{"formula": "GaAl₂B₃N₆", "sg": "No. 8", "xc": "DFT-PBEsol", "ΔHf [eV atom⁻¹]": -1.0}
{"formula": "Fe₃Pt₂Ni₃", "sg": "No. 99", "xc": "rev-vdW-DF2", "ΔHf [eV atom⁻¹]": -0.1}
{"formula": "Mg2HgZnO4", "sg": "P4mm", "xc": "SevenNet-l3i5 (machine-learned potential)", "ΔHf [eV atom⁻¹]": -1.6}
{"formula": "BaPbO₂", "sg": "No. 166", "xc": "r2SCAN+rVV10", "ΔHf [eV atom⁻¹]": -1.6}
{"formula": "K₂TeCl₃I₃", "sg": "No. 160", "xc": "DFT (LDA)", "remark": "doubtful: it includes the strain energy of another functional's geometry", "ΔHf [eV atom⁻¹]": -1.4}
{"formula": "AlGa2N3", "sg": "Cm", "xc": "revPBE+D3(BJ)", "remark": "doubtful: it includes the strain energy of another functional's geometry", "ΔHf [eV atom⁻¹]": -0.9}
{"formula": "GaAlAs2", "sg": "P3m1", "case": "P3m1 order with 17% unlike pairs", "xc": "MACE-MPA-0 (machine-learned potential)", "ΔHf [eV atom⁻¹]": -0.4}
{"formula": "NbMoTe₄", "sg": "No. 8", "xc": "r2SCAN+rVV10", "ΔHf [eV atom⁻¹]": -0.4}
{"formula": "LiPdFeF₆", "sg": "No. 163", "xc": "PBE+U", "ΔHf [eV atom⁻¹]": -2.4}
{"formula": "Ti₂Nb₃MoN₆", "sg": "No. 8", "xc": "DFT-PBEsol", "remark": "doubtful: it includes the strain energy of another functional's geometry", "ΔHf [eV atom⁻¹]": -1.3}
{"formula": "RbBaInP₂", "sg": "No. 115", "xc": "DFT-PBEsol", "ΔHf [eV atom⁻¹]": -0.3}
{"formula": "Ni₃SO₆", "sg": "No. 146", "xc": "DFT-PBEsol", "ΔHf [eV atom⁻¹]": -0.8}
{"formula": "SnWO₅", "sg": "No. 38", "xc": "PW91", "remark": "doubtful: it includes the strain energy of another functional's geometry", "ΔHf [eV atom⁻¹]": -1.8}
{"formula": "Si₄GeC₂Sn", "sg": "No. 8", "xc": "DFT-PBE", "ΔHf [eV atom⁻¹]": 0.5}
{"formula": "Li2Pd3SO8", "sg": "R-3m", "xc": "r2SCAN+rVV10", "ΔHf [eV atom⁻¹]": -0.9}
{"formula": "Ba3Mg2Hf3Bi10", "sg": "Amm2", "xc": "PET-OMat-S (machine-learned potential)", "ΔHf [eV atom⁻¹]": -0.2}